DFT results

| Crystal | Space group | System | Theory | Remark | Result |
|---|---|---|---|---|---|
| Sc–O bond cleavage by H3PO4 in the scandium silicate cluster model Sc(OH)2(H2O)-OSi(OH)3 in aqueous solution | - | 3 further explicit waters, etchant at 1 mol/L, a path on which the metal first binds the new group | PBE0-D3(BJ)/SMD//B3LYP-D4 | this method missed its lab check; the metal has fewer neighbors than in many solids, so may react far more easily than its film; the metal may hold too few waters; ωB97M-V's barriers on metals are below measured ones; forms with a further bridge, which can be much lower, were left out | Gibbs energy barrier at 25 °C (largest rise from the reactants or any minimum reached first) 47.3 kJ/mol; log10 of the Eyring rate per bond in s⁻¹ (25 °C, 1 mol/L of etchant) 4.5 |
| gas-phase dissociative ionization e⁻ + Y(NMe2)2(OH) → Y(NMe2)2 + OH⁺ + 2 e⁻ | - | - | r²SCAN-D4//ωB97X-D3(BJ) | not checked against measurements | thermochemical threshold energy at 0 K 18.19 eV |
| single Ru adatom on Ru(0001) with 1/4 ML of adsorbed I | - | - | RPBE | not checked against measurements; functionals disagree on its spin; the added element's arrangement is assumed | hopping diffusion barrier in the easiest direction 0.437 eV |
| clean monoclinic ZrO2(-111) surface | - | band of the skeletal bend at N bonded to two C and two Zr (mixed with the rock of CH3 bonded to N; the higher in wavenumber of 2 such; one mode per cell) at the reacting site after the step SiMe3(NMe2) → SiMe3* + NMe2*, 1.3 nm² cell | r²SCAN+rVV10 | not checked against measurements; the product may have lower forms | infrared intensity (per cell, field normal to the surface) 2.9 km/mol |
| a-InGaZnO4 (cooling rate 3 K/ps) | - | O atom (neighbours Ga at 1.82 Å (which has 4 O), Zn at 1.98 Å (4 O), Zn at 2.02 Å (5 O), Zn at 2.11 Å (5 O)), defect-free, quenched sample 6, 1 eV broadening, energy scale calibrated to ZnO's measured peak | LAK with a full core hole on r²SCAN geometries | not checked against measurements; a learned potential made the glass | peak cross-section of the O K-edge absorption (1st of 3 peaks) 0.84 Mb; peak cross-section of the O K-edge absorption (2nd of 3 peaks) 0.98 Mb; peak cross-section of the O K-edge absorption (3rd of 3 peaks) 0.57 Mb |
| dissociation of adsorbed SiH2Cl2 into SiHCl2* and H* on the Ru/Si-terminated (110) surface of CsCl-type RuSi at an extra Si precoverage of 14.4 nm⁻² | - | 0.97 nm² cell | RPBE//rev-vdW-DF2 | it binds differently on the clean surface | energy of the transition state less that on the clean surface, both relative to the gas 1.48 eV |
| adsorbate-free ZrN(100) | - | ordered monolayer of the thiol C18H38S (R-SH → RS* + ½ H2, R = octadecyl), 3.82 molecules per nm², 2 per cell | BEEF-vdW on rev-vdW-DF2 geometries | not checked against measurements | reaction energy per molecule (from the uncoated surface and the gas, negative if favourable) -2.78 eV; work function of the uncoated surface 2.71 eV |
| (101) surface of α-cristobalite SiO2 with 4.9 Q³ silanols/nm² | - | band of the Si-O stretch of OH bonded to Si (2 modes per cell) at the reacting site after the step Ge-O-H* + Hf(NMe2)4 → Ge-O-Hf(NMe2)3* + HNMe2 (earlier: GeCl4 binds at O-H and loses Cl as HCl, then H2O replaces the grafted group's Cl with OH, releasing HCl (three times)), 1.6 nm² cell | rev-vdW-DF2 | the product may have lower forms | mean length of the stretching bonds 1.632 Å |
| amorphous In-Ga-Zn-O (In:Ga:Zn = 3:1:1) | - | O atom (bonded to 1 In, 1 Ga and 1 Zn; 2.40 Å from the defect) at an O vacancy (charge +2; the missing O was bonded to 2 In and 1 Ga; nearest metals Ga at 2.1 Å, In at 2.2 Å, In at 2.3 Å, In at 3.1 Å and Zn at 3.4 Å) | DFT-r2SCAN | not checked against measurements; a learned potential made the glass; without the cell's charged background, about 0.2 eV higher per unit of positive charge; with the core hole its sign may differ | initial-state O 1s binding-energy shift (relative to its element's mean in the defect-free film) 0.40 eV; initial-state O 1s binding-energy shift (relative to the same atom without the defect) 0.23 eV |
| zircon-type HfSiO4 | - | copper replacing hafnium, charge +1, spin 2, about C1 symmetry, nucleus: Cu with 5 O at 1.93 to 2.06 Å, part of the defect and with the most spin | DD-PBE0 on HSE06 geometries | not checked against measurements; a lower, rearranged state exists | quadrupole coupling eQVzz/h of ⁶³Cu 12.6 MHz |
| amorphous In-Zn oxide (In:Zn = 1:5) | - | O atom (bonded to 1 In and 4 Zn; 2.50 Å from the defect) at an O vacancy holding one H (charge -1; as H on metal; the missing O was bonded to 4 Zn; nearest metals Zn at 1.7 Å, Zn at 1.8 Å, Zn at 1.9 Å, Zn at 2.1 Å and Zn at 3.2 Å) | HSE06 on r²SCAN geometries | such values missed their lab check; a learned potential made the glass; it may ionize in a larger cell; metals trap two of the electrons, and in HSE06 such forms are almost never as stable as charge +1 | quadrupole coupling C_Q of ¹⁷O -1.87 MHz |
| wurtzite AlN | P63mc | Mg on Al's site next to interstitial H, charge +1, spin 1/2, about Cs symmetry, nucleus: N with 4 Al at 1.88 to 1.90 Å, 2.93 Å from the atom with the most spin | r²SCAN on HSE06 geometries | - | quadrupole coupling eQVzz/h of ¹⁴N 0.40 MHz; net spin on the atom (in its Voronoi cell) 0.063 electrons |
| clean p(2×2)-reconstructed Si(100) surface with asymmetric dimers | - | band of the bend of CH bonded to two C and Hf (mixed with the C-C stretch of CH bonded to two C and Hf; the 4th highest in wavenumber of 6 such; 2 modes per cell) at the reacting site after the step HfCp(NMe2)3 → Hf(C5H5)(NMe2)2* + NMe2*, 1.2 nm² cell | r²SCAN+rVV10 | the product may have lower forms | harmonic wavenumber of the band's lowest mode 1028 cm-1; harmonic wavenumber of the band's highest mode 1035 cm-1 |
| corundum (Al2O3) | - | silver replacing aluminum, charge +1, spin 1/2, about C1 symmetry, nucleus: O with 3 Al at 1.85 to 1.99 Å and 1 Ag at 2.12 Å, 2.12 Å from the atom with the most spin | DFT-HSE06 | - | principal ¹⁷O hyperfine value (smallest in size) -13.9 MHz; principal ¹⁷O hyperfine value (middle in size) -14.1 MHz; principal ¹⁷O hyperfine value (largest in size) -139 MHz; core-polarization part of the isotropic ¹⁷O hyperfine coupling 34.8 MHz |
| gas-phase silylation W((CH3)3CN)2(N(CH3)2)2 + Si2H6 → W((CH3)3CN)2(N(CH3)2)(SiH3) + SiH3N(CH3)2 | - | - | ωB97M-V//ωB97X-D3(BJ) | not checked against measurements | reaction enthalpy at 298 K -12.5 kJ/mol; Gibbs energy of reaction at 100 °C and 1 bar -19.2 kJ/mol; Gibbs energy of reaction at 200 °C and 1 bar -21.2 kJ/mol; Gibbs energy of reaction at 300 °C and 1 bar -23.2 kJ/mol; Gibbs energy of reaction at 400 °C and 1 bar -25.2 kJ/mol |
| amorphous Ga-Zn oxide (Ga:Zn = 2:1) | - | O atom (bonded to 2 Ga at 1.80 to 1.82 Å), defect-free, quenched sample 8 | DFT-r2SCAN | such values missed their lab check; a learned potential made the glass | quadrupole coupling C_Q of ¹⁷O 5.05 MHz; field-gradient asymmetry η 0.65 |
| Si–N bond cleavage in water of the SiON model cluster Si(OSiH3)2(NH2)–NHSiH3 by F⁻ accompanied by NH4⁺ | - | 3 further explicit waters, etchant at 1 mol/L, its parts already together, associative path | ωB97M-V/SMD//B3LYP-D4 | this method missed its lab check; ωB97M-V's Si-N barriers are far below those from measured etch rates | gas-phase electronic part of the Gibbs energy barrier at 25 °C -80.0 kJ/mol; continuum solvation part of the Gibbs energy barrier at 25 °C 43.7 kJ/mol; zero-point part of the Gibbs energy barrier at 25 °C 13.0 kJ/mol; thermal enthalpy part of the Gibbs energy barrier at 25 °C -3.3 kJ/mol; entropic (-TΔS) part of the Gibbs energy barrier at 25 °C 64.5 kJ/mol |
| antipolar o-Hf0.5Zr0.5O2 (211) film (Pbca, freestanding, 5 cation layers thick) | - | indexed on a 10.0 × 5.2 × 5.1 Å cell, Hf and Zr in alternate planes, with 4 × (O replaced by 2 F) on each face per 90 Å² cell | r²SCAN+rVV10 | not checked against measurements; the k-mesh can miss a band edge | electron affinity (from the bulk band edge, face with the higher vacuum level) 3.86 eV; electron affinity (from the bulk band edge, face with the lower vacuum level) 3.79 eV |
| hydrolysis TS of the Ti-O bond in the TiO2 cluster model Ti(OH)F2-OTi(OH)3, solvated in water | - | 3 further explicit waters, in pure water, hydrolysis; at this point: Ti-O breaks | ωB97M-V/SMD//B3LYP-D4 | - | Ti-O Wiberg bond order (bond to the leaving group) 0.04; intrinsic atomic orbital charge on the central Ti 1.47 e; intrinsic atomic orbital charge on the leaving O -0.79 e |
| cleavage of the In–O bond by aqueous H2PO4⁻ in the In(OH)2(H2O)-OIn(OH)2(H2O) cluster model of In2O3 | - | 3 further explicit waters, etchant at 1 mol/L, a path on which the metal first binds the new group | ωB97M-V/C-PCM//B3LYP-D4 | this method missed its lab check; includes the metal's uptake of water; the metal may hold too few waters; forms with a further bridge, which can be much lower, were left out | Gibbs energy of the reactant complex relative to the separated reactants (25 °C) -80.1 kJ/mol; Gibbs energy of the first transition state relative to the separated reactants (In-O forms and H transfer, 25 °C) -85.0 kJ/mol; Gibbs energy of the intermediate relative to the separated reactants (with the bond whole and a new group other than water on the metal, 25 °C) -130.2 kJ/mol; Gibbs energy of the second transition state relative to the separated reactants (In-O breaks, 25 °C) -87.2 kJ/mol; Gibbs energy of the product complex relative to the separated reactants (25 °C) -95.6 kJ/mol |
| gaseous NbF5(thf) | - | name: pentafluoro(tetrahydrofuran)niobium | ωB97X-D3(BJ) | - | shortest Nb-F distance (center to ligand) 1.840 Å; longest Nb-F distance (center to ligand) 1.878 Å; Nb-O distance 2.204 Å; smallest F-Nb-F angle 88 degrees; largest F-Nb-F angle 165 degrees; smallest F-Nb-O angle 81 degrees |
| diamond (C) | - | substitutional iridium impurity, charge 0, spin 1/2, about C3v symmetry, nucleus: C with 4 C at 1.52 to 1.55 Å, 4.01 Å from the atom with the most spin, mean of 3 alike | r²SCAN on HSE06 geometries | - | net spin on the atom (in its Voronoi cell) 0.012 electrons |
| SiH3N(CH3)2 adsorbed on Si-terminated tetragonal WSi2(112) precovered with 14.5 Si per nm² | - | 1.24 nm² cell | r²SCAN+rVV10//rev-vdW-DF2 | the same calculation in rev-vdW-DF2 missed its lab check on clean surfaces; the search may have missed a lower arrangement of the layer | adsorption energy (negative if bound) -1.27 eV; change in adsorption energy from the clean surface (positive if weaker) 0.16 eV |
| a P vacancy near the interface of HfO2 on In-terminated InP(001) | - | 2.0 Å into the InP from interface 2, the lower cation-terminated (001) face of InP against HfO2, at a site bonded to 4 In | DFT-r2SCAN | one site in one model; the same calculation in HSE06 missed its lab check | effective correlation energy U (charge +2) -0.32 eV |
| wurtzite GaN | P63mc | Cd on Ga's site next to Mn on Ga's site, charge -1, spin 2, about Cs symmetry, nucleus: Mn with 4 N at 1.87 to 2.01 Å, part of the defect and with the most spin | DFT-HSE06 | transition-metal guests' couplings missed their lab check; the orbital term is left out, and may be large | principal ⁵⁵Mn hyperfine value (smallest in size) -67.3 MHz; principal ⁵⁵Mn hyperfine value (middle in size) -95.0 MHz; principal ⁵⁵Mn hyperfine value (largest in size) -141 MHz; core-polarization part of the isotropic ⁵⁵Mn hyperfine coupling -235 MHz |
| HfO2 | Pca21 | Mg on Hf's site next to Si on Hf's site, charge -3, C1 symmetry, local vibrational mode: the 2nd highest of 2, mainly a stretch of O-Si | DFT-r2SCAN | may lie within the host's longitudinal optical band | share of the mode's kinetic energy (on an O 1.67 Å from the defect's Si) 0.60; share of the mode's kinetic energy (on the defect's Si) 0.28 |
| rock-salt MgO | - | platinum diffusing interstitially, path: the lowest for long-range travel, charge 0 | DFT-PBEsol | not checked against measurements | migration barrier 0.86 eV; migration volume (positive if pressure raises the barrier) 0.3 Å³; slope of the migration barrier with tensile biaxial strain in the (001) plane (minimum over orientations) -41 meV/%; slope of the migration barrier with tensile biaxial strain in the (001) plane (maximum over orientations) 69 meV/%; slope of the migration barrier with tensile strain under uniaxial stress along [110] (minimum over orientations) -38 meV/%; slope of the migration barrier with tensile strain under uniaxial stress along [110] (maximum over orientations) 64 meV/% |
| hydrogen interstitial (H_i) in the vicinity of the Al2O3–4H-SiC(0001) interface | - | 5.1 Å into the 4H-SiC from interface 2, the C face, (000-1), of 4H-SiC against Al2O3, bonded to 1 C + 1 Si at charge +1, bonded to 3 Si at charge -1 | DFT-HSE06 | one site in one model; this method missed its lab check | effective correlation energy U (charge 0) -1.06 eV |
| amorphous oxide of In and Zn in the atomic ratio 5:1 | - | O atom (neighbours Zn at 2.03 Å (which has 5 O), In at 2.20 Å (5 O), In at 2.23 Å (5 O), In at 2.32 Å (6 O)), defect-free, quenched sample 4, 1 eV broadening, energy scale calibrated to ZnO's measured peak | LAK with a full core hole on r²SCAN geometries | such values missed their lab check; a learned potential made the glass | onset of the O K-edge absorption (where the cross-section reaches 0.25 Mb) 531.07 eV; centroid of the O K-edge absorption (over 528 to 548 eV) 538.04 eV; peak energy of the O K-edge absorption (1st of 4 peaks) 532.8 eV; peak energy of the O K-edge absorption (2nd of 4 peaks) 535.9 eV; peak energy of the O K-edge absorption (3rd of 4 peaks) 538.5 eV; peak energy of the O K-edge absorption (4th of 4 peaks) 542.6 eV |
| cation-codoped polar orthorhombic ZrO2 containing Y (6.25% of cation sites) and V (6.25% of cation sites) | - | stress-free, one quasi-random Zr28Y2V2O64 cell, single domain, axis 1 the long one and 3 along the polarization as counted from fluorite | DFT-HSE06 | not checked against measurements; the polar phase is strongly distorted | piezoelectric constant e31 -0.57 C/m²; piezoelectric constant e32 -3.71 C/m²; piezoelectric constant e15 -0.41 C/m²; piezoelectric constant e24 1.17 C/m² |
| SiH3N(CH3)2 adsorbed on Ni-terminated δ-Ni2Si(100) (axes b < a < c) precovered with 13.4 Si per nm² | - | 1.05 nm² cell | rev-vdW-DF2 | the surface itself rearranges | net Bader charge on the adsorbate -0.05 e; work function change on adsorption -1.27 eV; highest harmonic wavenumber of the adsorbate 3039 cm-1 |
| rutile TiO2 | P42/mnm | Al on Ti's site next to interstitial H, charge +1, spin 1/2, about C1 symmetry, nucleus: O with 3 Ti at 1.95 to 2.00 Å, 2.77 Å from the atom with the most spin | DFT-HSE06 | - | net p spin on the atom (in its PAW sphere) 0.020 electrons |